DFT results

r2SCAN gives Cu substituting for Ru at the Σ9 (221)[1-10] symmetric tilt grain boundary in CsCl-type RuAl (most stable solute configuration, Γ = 1/0.80 atoms/nm²) a solute-to-nearest-Al distance for the Cu solute of 2.62 Å, a solute-to-nearest-Ru distance for the Cu solute of 2.75 Å, a Bader charge on the Cu solute atom of -0.50 e and a copper solute atomic volume from Voronoi analysis of 14.2 Å^3.

RPBE predicts that TiSi2 (Strukturbericht C54), (131) twin boundary, Al on Si site (solute coverage of one atom per 0.73 nm², a < b < c setting) (remark: not checked against measurements) has a Rice-Wang embrittlement energy per solute atom, signed negative for embrittlers and positive for cohesion enhancers, solute at its lowest-energy site on either fracture surface of -0.15 eV.

detailed balance with unit sticking on RPBE//rev-vdW-DF2 gives the c-C5H6 adsorbate on the (111) facet of Mo (remark: the same calculation in rev-vdW-DF2 missed its lab check on binding energies) a base-10 logarithm of the desorption rate constant in s⁻¹ at 200 °C of 7.3, a base-10 logarithm of the desorption rate constant in s⁻¹ at 300 °C of 9.1 and a base-10 logarithm of the desorption rate constant in s⁻¹ at 400 °C of 10.4.

transition-state theory on r2SCAN+rVV10 gives (dimethylamino)trimethylsilane adsorbed on (101) surface of α-cristobalite SiO2 with an areal chlorine density of 4.9 nm⁻² (1.63 nm² periodic slab, gas held at 10 Pa) (remark: not checked against measurements) a base-10 logarithm of the equilibrium fractional coverage of the intact adsorbate at 250 °C, without reactions of -9.3.

r2SCAN gives a Zn atom (bonded to 4 O; 3.16 Å from the defect) at an O vacancy holding one H (charge -1; as H on metal; the missing O was bonded to 1 In, 1 Ga and 1 Zn; nearest metals Ga at 1.8 Å, Zn at 2.1 Å, In at 2.3 Å, Zn at 2.9 Å and Zn at 3.2 Å) in reduced-density amorphous InGaZnO4 (ρ = 5.24 g cm⁻³) (remark: not checked against measurements; a learned potential made the glass; it may ionize in a larger cell; metals trap two of the electrons, and in HSE06 such forms are almost never as stable as charge +1; without the cell's charged background, about 0.2 eV higher per unit of positive charge; with the core hole its sign may differ) an initial-state ΔBE(Zn 1s) vs. the Zn mean in the defect-free film of -0.05 eV and a Zn 1s binding energy shift without final-state effects, relative to the same atom in the absence of the defect of 0.11 eV.

LAK gives rutile NbO2 [P42/mnm] (r2SCAN structure) (remark: the lattice has imaginary phonons at 295 K in one or more functionals) a ballistic-limit conductance per cross-sectional area, current crossing the (001) plane of 0.900 ×10¹⁵ S/m², a ballistic-limit conductance per cross-sectional area, current crossing the (100) plane of 0.418 ×10¹⁵ S/m², a ballistic-limit conductance per cross-sectional area, current crossing the (110) plane of 0.405 ×10¹⁵ S/m², a ballistic-limit conductance per cross-sectional area, current crossing the (101) plane of 0.832 ×10¹⁵ S/m² and a ballistic-limit conductance per cross-sectional area, current crossing the (111) plane of 0.783 ×10¹⁵ S/m².

LAK on r2SCAN geometries gives an O atom (of a hydroxyl; neighbours Zn at 1.98 Å (which has 5 O), Zn at 2.11 Å (4 O), In at 2.28 Å (5 O); H at 0.994 Å; 0.99 Å from the defect) at an O vacancy holding two H (charge +2; as one H on metal and a hydroxyl; the missing O was bonded to 2 In, 1 Ga and 1 Zn; nearest metals In at 2.1 Å, Zn at 2.2 Å, In at 2.2 Å, Ga at 2.4 Å and Ga at 3.7 Å) in amorphous In-Ga-Zn oxide (In:Ga:Zn = 10:1:1) (remark: such values missed their lab check; a learned potential made the glass) a ¹⁷O QCC (C_Q) of -5.29 MHz and an electric field gradient asymmetry parameter of 0.68.

HSE06 ΔSCF on r2SCAN+rVV10 geometries gives a Zr atom (bonded to 4 Br, and to 3 O of the surface) of intact adsorbed ZrBr4 on hydroxylated α-Al2O3(0001) slab carrying 15.3 bridging OH groups per square nanometer of surface (θ = 0.73 nm⁻²) (remark: not checked against measurements; less sure for a transition metal in a compound) a Zr 3d5/2 core-level shift with respect to Zr bound to 4 Br atoms in gaseous ZrBr4 of -2.44 eV.